Compound	System	Method	Remark	Initial-state ΔBE(Ga 1s) vs. the Ga mean in the defect-free film [eV]	Ga 1s binding energy shift in the initial-state approximation, relative to the same atom without the defect [eV]
amorphous ternary oxide containing gallium and zinc in a mole ratio of 1 to 1	Ga atom (bonded to 4 O; 3.28 Å from the defect) at an O vacancy holding two H (charge +2; as one H on metal and a hydroxyl; the missing O was bonded to 2 Ga and 1 Zn; nearest metals Ga at 1.5 Å, Zn at 2.4 Å, Ga at 2.5 Å, Zn at 3.1 Å and Zn at 3.3 Å)	r2SCAN	not checked against measurements; a learned potential made the glass; without the cell's charged background, about 0.2 eV higher per unit of positive charge; with the core hole its sign may differ	-0.06	0.26